formula  system  method  remark  Fermi contact term of the ¹¹⁹Sn hyperfine interaction [MHz]  anisotropic part (A∥ − a)/2 of the ¹¹⁹Sn hyperfine interaction [MHz]
tetragonal rutile stannic oxide  Y_Sn, charge +1, spin 1, about C2v symmetry, nucleus: Sn with 6 O at 2.04 to 2.09 Å, 3.66 Å from the atom with the most spin, mean of 4 alike  r2SCAN on HSE06 geometries  the isotropic part lacks core polarization  17.8  -0.57